beta-Ga2O3 (C2/m), vacancy of O, in its lowest form at each charge
functional: DD-r²SCAN
remark: not checked against measurements
relaxation volume (charge +2, Fermi level at the valence band top): 5.0 Å³
relaxation volume (charge +2, Fermi level at the conduction band bottom): 19.3 Å³
slope of the formation energy with tensile biaxial strain in the (001) plane (charge +2, Fermi level at the valence band top): -23 meV/%
slope of the formation energy with tensile strain under uniaxial stress along [100] (charge +2, Fermi level at the valence band top): 13 meV/%